First-principles data

* amorphous phase of Ta3N5, reaction Ta-N + H2S → Ta-SH + H-N of one molecule with one Ta-N bond, at one 2.09 Å bond picked as typical, with the attacked Ta bonded to 5 N, and the leaving N to 4 Ta at angles of 97°, 99° and 148° to the bond, with the molecule beside it, before it reacts: r2SCAN+rVV10 (remark: a learned potential made the glass; other bonds change too) Bader atomic charge Q of the attacked tantalum centre 2.51 e, leaving N Bader charge -1.58 e, atoms-in-molecules (AIM) net charge of the molecule's sulfur 0.05 e, q_Bader(transferred H) -0.05 e